compound; system; method; remark; shortest bond from adsorbate W to surface Ta [Å]; shortest bond from adsorbate Cl to surface Ta [Å]; shortest bond from adsorbate W to surface N [Å]; largest change in W-Cl bond length on adsorption [Å]
distorted cubic TaN(100), bare, with adsorbed WCl5; non-dissociative adsorption, θ = 0.65 nm⁻²; r2SCAN+rVV10; "the program warned about an electronic state; the thin slab distorts; the surface is metastable, as it has a lower form"; 2.70; 2.41; 2.18; 0.283